{"compound": "trigonal ordered Cd0.25Zn0.75Se", "space_group": "P3m1", "system": "keeping the CdZn3S4 lattice", "method": "Stillinger-Weber (force field)", "modulus of rigidity (Hill average) [GPa]": 44.48, "Young's modulus E in the Hill approximation [GPa]": 119.6, "second-order elastic constant C11 [GPa]": 167.9, "second-order elastic constant C12 [GPa]": 91.78, "second-order elastic constant C13 [GPa]": 105.4, "second-order elastic constant C33 [GPa]": 234.9}
{"compound": "zinc-blende CdSe", "space_group": "F-43m", "experiment": "CdSe (F-43m): Young's modulus 53 GPa (film, on GaSb (211)B substrate, nanoindentation); CdSe (P63mc): shear modulus 15 GPa (polycrystal, 298 K)", "method": "DFT-LDA", "modulus of rigidity (Hill average) [GPa]": 16.69, "Young's modulus E in the Hill approximation [GPa]": 45.74, "second-order elastic constant C11 [GPa]": 71.39, "second-order elastic constant C12 [GPa]": 52.54, "second-order elastic constant C44 [GPa]": 24.46}
{"compound": "TiMo3Al2C2", "space_group": "P3m1", "method": "MACE-MPA-0 (machine-learned potential)", "modulus of rigidity (Hill average) [GPa]": 101.1, "Young's modulus E in the Hill approximation [GPa]": 257.7, "second-order elastic constant C11 [GPa]": 318.9, "second-order elastic constant C12 [GPa]": 128.6, "second-order elastic constant C13 [GPa]": 125.6, "second-order elastic constant C33 [GPa]": 315.5}
{"compound": "cubic potassium bismuthide", "method": "GGA-PBEsol", "modulus of rigidity (Hill average) [GPa]": 6.78, "Young's modulus E in the Hill approximation [GPa]": 17.31, "second-order elastic constant C11 [GPa]": 15.82, "second-order elastic constant C12 [GPa]": 11.46, "second-order elastic constant C44 [GPa]": 13.79}
{"compound": "tetragonal cesium gold indium iodide Cs2AuInI6", "space_group": "P4/mmm", "method": "MACE-MPA-0 (machine-learned potential)", "modulus of rigidity (Hill average) [GPa]": 7.67, "Young's modulus E in the Hill approximation [GPa]": 20.15, "second-order elastic constant C11 [GPa]": 39.17, "second-order elastic constant C12 [GPa]": 13.73, "second-order elastic constant C13 [GPa]": 11.92, "second-order elastic constant C33 [GPa]": 19.36}
{"compound": "monoclinic intermetallic TaNb5", "space_group": "P2/m", "method": "PET-MAD-S 1.6 (machine-learned potential)", "modulus of rigidity (Hill average) [GPa]": 14.83, "Young's modulus E in the Hill approximation [GPa]": 42.59}
{"compound": "zinc blende Sn0.5Ge0.5", "method": "GGA-PBE", "modulus of rigidity (Hill average) [GPa]": 28.91, "Young's modulus E in the Hill approximation [GPa]": 71.77, "second-order elastic constant C11 [GPa]": 74.29, "second-order elastic constant C12 [GPa]": 32.21, "second-order elastic constant C44 [GPa]": 35.76}
{"compound": "cubic CsSnCl3", "space_group": "Pm-3m", "method": "PET-OMat-S (machine-learned potential)", "modulus of rigidity (Hill average) [GPa]": 9.29, "Young's modulus E in the Hill approximation [GPa]": 24.45, "second-order elastic constant C11 [GPa]": 48.02, "second-order elastic constant C12 [GPa]": 9.14, "second-order elastic constant C44 [GPa]": 5.38, "Poisson's ratio (Voigt–Reuss–Hill average)": 0.316}
{"compound": "tetragonal intermetallic Mn2FePd", "space_group": "P4/mmm", "method": "SevenNet-l3i5 (machine-learned potential)", "modulus of rigidity (Hill average) [GPa]": 47.63, "Young's modulus E in the Hill approximation [GPa]": 131.3, "second-order elastic constant C11 [GPa]": 209.8, "second-order elastic constant C12 [GPa]": 132.5, "second-order elastic constant C13 [GPa]": 177.3, "second-order elastic constant C33 [GPa]": 299.4}
{"compound": "cubic cesium potassium sulfide CsKS", "space_group": "F-43m", "method": "r2SCAN+D4", "modulus of rigidity (Hill average) [GPa]": 4.87, "Young's modulus E in the Hill approximation [GPa]": 13.36, "second-order elastic constant C11 [GPa]": 28.84, "second-order elastic constant C12 [GPa]": 11.62, "second-order elastic constant C44 [GPa]": 3.26}
{"compound": "monoclinic tungsten ruthenium silicide W3Ru2Si10", "space_group": "C2/m", "method": "PET-OMat-S (machine-learned potential)", "modulus of rigidity (Hill average) [GPa]": 122.1, "Young's modulus E in the Hill approximation [GPa]": 302.8, "Poisson's ratio (Voigt–Reuss–Hill average)": 0.240, "polycrystalline longitudinal elastic wave velocity vl [km s⁻¹]": 6.498, "shear sound speed (polycrystalline) [km s⁻¹]": 3.801, "θD^el [K]": 526.3}
{"compound": "tetragonal ordered Cd0.5Zn0.5O", "space_group": "P-4m2", "method": "PET-OMat-S (machine-learned potential)", "modulus of rigidity (Hill average) [GPa]": 29.89, "Young's modulus E in the Hill approximation [GPa]": 82.09, "second-order elastic constant C11 [GPa]": 158.4, "second-order elastic constant C12 [GPa]": 63.50, "second-order elastic constant C13 [GPa]": 98.34, "second-order elastic constant C33 [GPa]": 134.2}
{"compound": "wurtzite indium(III) antimonide", "space_group": "P6_3mc", "experiment": "InSb (zincblende, F-43m): shear modulus 24.2 GPa (isotropic polycrystal average), Young's modulus 61.9 GPa (isotropic polycrystal average)", "method": "PET-OMat-S+D3(BJ) (machine-learned potential)", "modulus of rigidity (Hill average) [GPa]": 16.69, "Young's modulus E in the Hill approximation [GPa]": 43.62, "second-order elastic constant C11 [GPa]": 61.39, "second-order elastic constant C12 [GPa]": 31.42, "second-order elastic constant C13 [GPa]": 18.25, "second-order elastic constant C33 [GPa]": 80.81}
{"compound": "monoclinic LuO7Si2Y", "space_group": "C2", "method": "SevenNet-0 (machine-learned potential)", "modulus of rigidity (Hill average) [GPa]": 59.73, "Young's modulus E in the Hill approximation [GPa]": 157.1, "Poisson's ratio (Voigt–Reuss–Hill average)": 0.315, "polycrystalline longitudinal elastic wave velocity vl [km s⁻¹]": 6.655, "shear sound speed (polycrystalline) [km s⁻¹]": 3.457, "θD^el [K]": 489.3}
{"compound": "monoclinic intermetallic MnFePd3Pt3", "space_group": "P2/m", "method": "MACE-MPA-0 (machine-learned potential)", "modulus of rigidity (Hill average) [GPa]": 79.38, "Young's modulus E in the Hill approximation [GPa]": 209.6, "Poisson's ratio (Voigt–Reuss–Hill average)": 0.320, "polycrystalline longitudinal elastic wave velocity vl [km s⁻¹]": 4.632, "shear sound speed (polycrystalline) [km s⁻¹]": 2.383, "θD^el [K]": 321.6}
{"compound": "FePtNi6", "space_group": "P4/mmm", "method": "EAM (force field)", "modulus of rigidity (Hill average) [GPa]": 70.99, "Young's modulus E in the Hill approximation [GPa]": 188.9, "second-order elastic constant C11 [GPa]": 241.6, "second-order elastic constant C12 [GPa]": 158.4, "second-order elastic constant C13 [GPa]": 163.8, "second-order elastic constant C33 [GPa]": 218.5}